CsNaTe (100) (#129), thickness t = 5.2 Å by DFT (LDA) (remark: doubtful: it includes the strain energy of another functional's geometry) => surface energy 0.25 J/m2
Pt<sub>2</sub>Ni<sub>3</sub>Sn<sub>4</sub> (11-20) (#156), thickness t = 6.2 Å by PET-OMat-S (machine-learned potential) => surface energy 1.00 J/m2
AgSbTe2 (Fd-3m), (110) surface, 12.0 Å film by DFT-r2SCAN => surface energy 0.26 J/m2
TiV4Pt5 (P4/mmm), (110) surface, 5.7 Å film by r2SCAN+D3(BJ) (remark: doubtful: it includes the strain energy of another functional's geometry) => surface energy 3.08 J/m2
NaCuBrI (P3m1), (11-20) surface, 6.5 Å film by BEEF-vdW (remark: doubtful: it includes the strain energy of another functional's geometry) => surface energy 0.12 J/m2
Co<sub>2</sub>SnGe (001) (#14), thickness t = 8.1 Å by DFT-r2SCAN => surface energy 1.80 J/m2
TiNi2 (P63/mmc), (10-10) surface, 12.2 Å film by DFT-PBEsol => surface energy 2.43 J/m2
Pt<sub>2</sub>Cu (001) (#62), thickness t = 16.2 Å by DFT-HSE06 (remark: doubtful: it includes the strain energy of another functional's geometry) => surface energy 1.68 J/m2
In<sub>3</sub>Ga<sub>2</sub>PSb<sub>4</sub> (11-20) (#160), thickness t = 8.8 Å by mBEEF (remark: doubtful: it includes the strain energy of another functional's geometry) => surface energy 0.34 J/m2
Ca<sub>3</sub>Cu<sub>2</sub>Al<sub>7</sub> (100) (#12), thickness t = 13.5 Å by DFT (LDA) (remark: doubtful: it includes the strain energy of another functional's geometry) => surface energy 1.19 J/m2
UCoAs<sub>2</sub> (100) (#129), thickness t = 3.9 Å by LDA+SOC (remark: doubtful: it includes the strain energy of another functional's geometry) => surface energy 1.44 J/m2
CaMg2S3 (Immm), (010) surface, 10.8 Å film by PET-OMat-S (machine-learned potential) => surface energy 0.34 J/m2
ScPdSi (001) (#62), thickness t = 11.2 Å by DFT-r2SCAN => surface energy 1.88 J/m2
CrMo2CN2 (P-6m2), (11-20) surface, 7.0 Å film by DFT-r2SCAN => surface energy 2.71 J/m2
KCaBiI<sub>6</sub> (11-20) (#149), thickness t = 7.9 Å by PET-OMAD-S (machine-learned potential) => surface energy 0.15 J/m2
CoPd<sub>2</sub>Ni (11-20) (#160), thickness t = 6.6 Å by EAM (force field) => surface energy 1.83 J/m2
CaMoO<sub>4</sub> (110) (#141), thickness t = 10.4 Å by r2SCAN+rVV10 => surface energy 0.71 J/m2
PtZnIn (F-43m), (110) surface, 6.5 Å film by TM (remark: doubtful: it includes the strain energy of another functional's geometry) => surface energy 1.18 J/m2
RuPt (11-20) (#187), thickness t = 8.2 Å by DFT-r2SCAN => surface energy 2.45 J/m2
CoNi<sub>4</sub>Cu<sub>5</sub> (110) (#12), thickness t = 10.1 Å by HISS (remark: doubtful: it includes the strain energy of another functional's geometry) => surface energy 0.82 J/m2
Ni3Sn4 (R-3m), (10-11) surface, 10.5 Å film by optB86b-vdW (remark: doubtful: it includes the strain energy of another functional's geometry) => surface energy 1.13 J/m2
KBiS<sub>2</sub> (10-10) (#164), thickness t = 14.0 Å by DFT-r2SCAN => surface energy 0.31 J/m2
TiRuRhIn (110) (#216), thickness t = 6.6 Å by DFT-PBEsol => surface energy 2.07 J/m2
Pd<sub>2</sub>TeSe<sub>6</sub> (0001) (#162), thickness t = 4.8 Å by PET-MAD-S 1.6 (machine-learned potential) => surface energy 0.06 J/m2
Y<sub>2</sub>Hf<sub>2</sub>N<sub>3</sub> (001) (#12), thickness t = 5.5 Å by DFT-PBEsol => surface energy 1.95 J/m2
TaW<sub>2</sub>Mo<sub>4</sub> (110) (#107), thickness t = 8.9 Å by EAM (force field) => surface energy 2.25 J/m2
Sc<sub>4</sub>Pt<sub>2</sub>AuAg (11-20) (#166), thickness t = 7.0 Å by MACE-MPA-0 (machine-learned potential) => surface energy 0.99 J/m2
Cd<sub>4</sub>SnS<sub>4</sub>Se (11-20) (#160), thickness t = 5.8 Å by DFT-r2SCAN (remark: doubtful: the cell's symmetry or starting geometry may have kept it from a lower structure) => surface energy 0.65 J/m2
BaYIn<sub>2</sub> (110) (#123), thickness t = 11.0 Å by DFT (LDA) (remark: doubtful: it includes the strain energy of another functional's geometry) => surface energy 0.75 J/m2
V (001) (#227), thickness t = 8.0 Å by DFT-PBEsol => surface energy 2.96 J/m2; vs measured: V (bcc, Im-3m): mean surface energy = 2.5 J/m²
La<sub>2</sub>Ni<sub>2</sub>Ga (010) (#15), thickness t = 8.2 Å by DFT-PBEsol => surface energy 1.23 J/m2
Cu<sub>2</sub>GeSeTe<sub>2</sub> (100) (#44), thickness t = 6.4 Å by vdW-DF-C09 (remark: doubtful: it includes the strain energy of another functional's geometry) => surface energy 0.57 J/m2